Calculated properties

| Formula | Symmetry | Functional | Result |
|---|---|---|---|
| Al$_{4}$Sr$_{3}$ | No. 63 | r2SCAN | mean Bader charge (Sr) 1.25 e; mean Bader charge (Al) -0.94 e |
| CoLa$_{2}$Ni$_{3}$P$_{4}$ | No. 115 | r2SCAN | mean Bader charge (La) 1.56 e; mean Bader charge (Co) 0.14 e; mean Bader charge (Ni) -0.06 e; mean Bader charge (P) -0.77 e |
| GdPdTl | No. 189 | r2SCAN | mean Bader charge (Gd) 1.55 e; mean Bader charge (Pd) -1.09 e; mean Bader charge (Tl) -0.47 e |
| BaEuMgSb$_{2}$ | No. 36 | r2SCAN+rVV10 | mean Bader charge (Ba) 1.33 e; mean Bader charge (Eu) 1.25 e; mean Bader charge (Mg) 1.50 e; mean Bader charge (Sb) -2.04 e |
| Sn4SbTe3 | I4/mmm | r2SCAN+rVV10 | mean Bader charge (Sn) 0.60 e; mean Bader charge (Sb) -0.45 e; mean Bader charge (Te) -0.65 e |
| CuHfPdSi$_{2}$ | No. 119 | r2SCAN | mean Bader charge (Hf) 1.68 e; mean Bader charge (Pd) -0.98 e; mean Bader charge (Cu) -0.09 e; mean Bader charge (Si) -0.30 e |
| Sr8Bi5I | I-4 | r2SCAN+rVV10 | mean Bader charge (Sr) 1.37 e; mean Bader charge (Bi) -2.00 e; mean Bader charge (I) -0.94 e |
| CuInMg$_{2}$ | No. 38 | r2SCAN | mean Bader charge (Mg) 1.48 e; mean Bader charge (Cu) -1.40 e; mean Bader charge (In) -1.57 e |
| AsCaCdPSr | No. 36 | r2SCAN+rVV10 | mean Bader charge (Sr) 1.45 e; mean Bader charge (Ca) 1.40 e; mean Bader charge (Cd) 0.29 e; mean Bader charge (As) -1.49 e; mean Bader charge (P) -1.65 e |
| Cd$_{3}$Cl$_{7}$Rb | No. 12 | r2SCAN+rVV10 | mean Bader charge (Rb) 0.87 e; mean Bader charge (Cd) 1.22 e; mean Bader charge (Cl) -0.65 e |
| IrNbTi$_{2}$ | No. 131 | r2SCAN | mean Bader charge (Ti) 1.05 e; mean Bader charge (Nb) 0.58 e; mean Bader charge (Ir) -2.69 e |
| F$_{2}$HNa | No. 58 | r2SCAN | mean Bader charge (Na) 0.91 e; mean Bader charge (H) 0.73 e; mean Bader charge (F) -0.82 e |